crystal  space group  system  functional  result  experiment
monoclinic aluminium telluride (Al$_2$Te$_3$)  Cc, No. 9  -  r2SCAN+rVV10  density 4.57 g/cm³; energy above competing phases -18 meV/atom; cohesive energy 3.53 eV/atom  Al2Te3 (defect wurtzite): density = 4.5 g/cm³; Al2Te3 (phase not stated): cohesive energy = 3.36 eV per atom (heats of formation)
pentahydrite (MgSO$_4$·5H$_2$O)  -  -  r2SCAN+rVV10  density 2.00 g/cm³; energy above competing phases 0 meV/atom; cohesive energy 3.97 eV/atom  density = 1.896 g/cm³ (pentahydrite)
CsGdS2  P63/mmc  -  DFT (PBE)  density 4.89 g/cm³; energy above competing phases -155 meV/atom; cohesive energy 4.48 eV/atom  -
monoclinic dilithium carbonate (Li$_2$CO$_3$)  C2, No. 5  -  r2SCAN meta-GGA  density 1.87 g/cm³; energy above competing phases 76 meV/atom; cohesive energy 5.16 eV/atom  Li2CO3 (C2/c): density = 2.111 g/cm³ (298 K)
orthorhombic SrMgBiSb  Pnma, No. 62  -  r2SCAN meta-GGA  density 5.84 g/cm³; energy above competing phases 33 meV/atom; cohesive energy 2.90 eV/atom; states at Fermi level 0.098 per eV per atom  -
Ti2Cu3Al  P63/mmc  no spin  r2SCAN meta-GGA  density 6.28 g/cm³; cohesive energy 4.31 eV/atom; states at Fermi level 1.12 per eV per atom  -
tetragonal chromium monoxide (CrO)  P4$_2$/mmc, No. 131  -  r2SCAN meta-GGA  density 4.90 g/cm³; cohesive energy 5.11 eV/atom  -
tetragonal Fe$_6$GaGe  P4/mmm, No. 123  -  r2SCAN meta-GGA  density 8.18 g/cm³; energy above competing phases -1 meV/atom; cohesive energy 4.44 eV/atom; states at Fermi level 0.45 per eV per atom  -
rhombohedral Ca$_2$AsH  R-3m, No. 166  -  r2SCAN meta-GGA  density 2.82 g/cm³; energy above competing phases 188 meV/atom; cohesive energy 3.30 eV/atom  -
orthorhombic Yb$_2$NiGe  Amm2, No. 38  -  DFT (PBE)  density 8.96 g/cm³; energy above competing phases 44 meV/atom; cohesive energy 3.47 eV/atom; states at Fermi level 1.25 per eV per atom  -
monoclinic Ba$_2$Ca(BO$_3$)$_2$  C2/m, No. 12  -  r2SCAN meta-GGA  density 4.70 g/cm³; energy above competing phases -35 meV/atom; cohesive energy 6.33 eV/atom  -
Cu3CdTi4O12  Im-3  -  r2SCAN meta-GGA  density 5.66 g/cm³; energy above competing phases 28 meV/atom; cohesive energy 5.61 eV/atom  -
orthorhombic YZnAl  Imma, No. 74  -  r2SCAN meta-GGA  density 5.15 g/cm³; energy above competing phases 36 meV/atom; cohesive energy 3.55 eV/atom; states at Fermi level 0.64 per eV per atom  -
monoclinic Be$_3$Ga$_2$B$_2$S$_9$  Cc, No. 9  -  r2SCAN meta-GGA  density 2.98 g/cm³; energy above competing phases 40 meV/atom; cohesive energy 4.34 eV/atom  -
Ca3TeO6  R-3  -  r2SCAN meta-GGA  density 4.06 g/cm³; energy above competing phases -75 meV/atom; cohesive energy 5.18 eV/atom  -
tetragonal ScMnH$_8$  P-4, No. 81  no spin  r2SCAN meta-GGA  density 2.84 g/cm³; cohesive energy 2.51 eV/atom; states at Fermi level 0.085 per eV per atom  -